Calculated properties

Within PBEsol+DMFT, Mn2TiS6 (C2/m, no. 12) is found to have a largest persistent d-electron local moment in the paramagnet of 3.134 μ_B and a largest instantaneous d-shell moment m_inst of 3.374 μ_B.
Within PBEsol+DMFT, palladium at the aluminum position (Pd_{Al}) in triiron aluminide (Fe3Al) (Fm-3m, no. 225) (substitution level 1/8) is found to have a largest persistent d-electron local moment in the paramagnet of 2.197 μ_B and a largest instantaneous d-shell moment m_inst of 2.536 μ_B.
Within PBEsol+DMFT, V2CaO5 (Pmmn, no. 59) is found to have a largest persistent d-electron local moment in the paramagnet of 0.986 μ_B and a largest instantaneous d-shell moment m_inst of 1.576 μ_B.
Palladium at the aluminum position (Pd_{Al}) in pseudobrookite-type dialuminium titanium pentaoxide (dopant: Pd, 12.5%) was studied in PBEsol+DMFT, where its largest persistent d-electron local moment in the paramagnet equals 0.753 μ_B and its largest instantaneous d-shell moment m_inst equals 1.181 μ_B.
VCo (Pm-3m) was studied in PBEsol+DMFT, where its largest persistent d-electron local moment in the paramagnet equals 0.822 μ_B, its largest instantaneous d-shell moment m_inst equals 1.988 μ_B and its mass enhancement factor equals 2.232.
Within PBEsol+DMFT, a (010)-oriented surface of V3B4 (Immm, no. 71) (7.5 Å thick) is found to have a largest persistent d-electron local moment in the paramagnet of 0.739 μ_B, a largest instantaneous d-shell moment m_inst of 2.017 μ_B and a mass enhancement factor of 1.477.
Within PBEsol+DMFT, a neutral titanium-site vacancy (V_{Ti}) (site 2 of 2) in AlIr2Mn2Ti2Ge (P-4m2, no. 115) (32-atom simulation cell) is found to have a largest persistent d-electron local moment in the paramagnet of 3.290 μ_B and a largest instantaneous d-shell moment m_inst of 3.485 μ_B.
Ruthenium at the cobalt position (Ru_{Co}) (4-fold site) in Co5B2P (Fmmm, no. 69) (substitution level 1/20) was studied in PBEsol+DMFT, where its largest persistent d-electron local moment in the paramagnet equals 0.379 μ_B and its largest instantaneous d-shell moment m_inst equals 1.493 μ_B.
A neutral praseodymium-site vacancy (V_{Pr}) in CoPrGe (P4/nmm, no. 129) (24-atom simulation cell) was studied in PBEsol+DMFT, where its largest persistent d-electron local moment in the paramagnet equals 0.312 μ_B and its largest instantaneous d-shell moment m_inst equals 1.453 μ_B.
Iron at the manganese position (Fe_{Mn}) in MnW2B2 (P4/mbm, no. 127) (substitution level 1/6) was studied in PBEsol+DMFT (remark: not the ground state), where its largest persistent d-electron local moment in the paramagnet equals 1.886 μ_B and its largest instantaneous d-shell moment m_inst equals 2.506 μ_B.
S substituting for O (4-fold site) in Ni3O8 (R-3) (1 in 24) was studied in PBEsol+DMFT (remark: not the ground state), where its largest persistent d-electron local moment in the paramagnet equals 1.648 μ_B and its largest instantaneous d-shell moment m_inst equals 1.784 μ_B.
Within PBEsol+DMFT, arsenic at the oxygen position (As_{O}) in wakefieldite (yttrium vanadate) (substitution level 1/24) is found to have a largest persistent d-electron local moment in the paramagnet of 0.276 μ_B and a largest instantaneous d-shell moment m_inst of 1.567 μ_B.
Within PBEsol+DMFT, a neutral Ti-on-Ir antisite in Ti2CrIr (P4/mmm) (32-atom cell) is found to have a largest persistent d-electron local moment in the paramagnet of 0.650 μ_B and a largest instantaneous d-shell moment m_inst of 2.125 μ_B.
A (100)-oriented surface of Al2Fe8Si (C2/m, no. 12) (5.0 Å thick) was studied in PBEsol+DMFT, where its largest persistent d-electron local moment in the paramagnet equals 2.141 μ_B and its largest instantaneous d-shell moment m_inst equals 2.513 μ_B.
Within PBEsol+DMFT, the (100) surface of La2FeAlO6 (I4/m) (10.8 Å film) (remark: not the ground state) is found to have a largest persistent d-electron local moment in the paramagnet of 4.686 μ_B and a largest instantaneous d-shell moment m_inst of 4.714 μ_B.
Within PBEsol+DMFT, a (110)-oriented surface of GaNi8Pt2 (C2/m, no. 12) (3.5 Å thick) is found to have a largest persistent d-electron local moment in the paramagnet of 0.673 μ_B, a largest instantaneous d-shell moment m_inst of 1.043 μ_B and a mass enhancement factor of 3.398.
Within PBEsol+DMFT, a (010)-oriented surface of NiHf2P (P21/m, no. 11) (3.6 Å thick) is found to have a largest persistent d-electron local moment in the paramagnet of 0.076 μ_B, a largest instantaneous d-shell moment m_inst of 1.044 μ_B and a mass enhancement factor of 1.069.
RuCa3O6 (R-3, no. 148) was studied in PBEsol+DMFT, where its largest persistent d-electron local moment in the paramagnet equals 2.020 μ_B and its largest instantaneous d-shell moment m_inst equals 2.425 μ_B.
Sn2PtNi3La4 (Cm, no. 8) was studied in PBEsol+DMFT, where its largest persistent d-electron local moment in the paramagnet equals 0.080 μ_B, its largest instantaneous d-shell moment m_inst equals 1.009 μ_B and its mass enhancement factor equals 1.154.
Gallium at the germanium position (Ga_{Ge}) in MnLaGe (P4/nmm, no. 129) (substitution level 1/8) was studied in PBEsol+DMFT, where its largest persistent d-electron local moment in the paramagnet equals 3.574 μ_B and its largest instantaneous d-shell moment m_inst equals 3.722 μ_B.
Cl substituting for Se (next to 2 Mn) in CsGdMnSe3 (Cmcm) (1 in 18) was studied in PBEsol+DMFT (remark: not the ground state), where its largest persistent d-electron local moment in the paramagnet equals 4.691 μ_B and its largest instantaneous d-shell moment m_inst equals 4.725 μ_B.
A neutral nickel-site vacancy (V_{Ni}) (next to 6 Co, 2 Ni and 4 Ru) in Ni2Co3Ru2 (Cm, no. 8) (28-atom simulation cell) was studied in PBEsol+DMFT, where its largest persistent d-electron local moment in the paramagnet equals 0.782 μ_B and its largest instantaneous d-shell moment m_inst equals 1.628 μ_B.
Within PBEsol+DMFT, a (001)-oriented surface of NiPd4Fe4 (I4/mmm, no. 139) (3.6 Å thick) is found to have a largest persistent d-electron local moment in the paramagnet of 2.881 μ_B and a largest instantaneous d-shell moment m_inst of 2.982 μ_B.
Within PBEsol+DMFT, niobium at the cobalt position (Nb_{Co}) in Pt3Co (Pm-3m, no. 221) (dopant: Nb, 11.1%) is found to have a largest persistent d-electron local moment in the paramagnet of 1.677 μ_B and a largest instantaneous d-shell moment m_inst of 1.933 μ_B.